Simulation summary

When a (100) slab of CuIn2AsS2 (I-4m2) (4.1 Å film) is calculated with r2SCAN, the mean distance to the nearest neighbour is 2.391 Å, the distance between the film's outermost nuclei is 4.201 Å and the shortest distance between two atoms is 2.282 Å.
We ran HISS on Pd6Cu3AgSb2 (Cm) (remark: doubtful: it includes the strain energy of another functional's geometry) and found that its energy of mixing from Pd3Ag2Sb and Pd3Cu2Sb in the Cmmm structure is 12.52 meV/atom.
We ran HSE06 on B11 TiAg (P4/nmm) and found that its density of states within about 0.4 eV of the Fermi level is 0.317 states/eV per atom.
When the neutral Se_Sn defect (site 2 of 2) in TaSn2S3Se3 (P3m1) (36-atom cell, from the pure elements) is calculated with PET-OMat-S (machine-learned potential) (remark: doubtful: it includes the strain energy of another functional's geometry), the defect formation energy is 1.58 eV.